InAl₃O₆ (space group R3̄) by r²SCAN => E_form -2.81 eV atom⁻¹
Ge2Ga2Te5 (space group R3m) by rev-vdW-DF2 => E_form -0.15 eV atom⁻¹